[r²SCAN with the RPA's correction] full-Heusler MnCo2Ge, neutral cobalt vacancy defect: RPA-corrected cobalt vacancy formation energy = 0.82 eV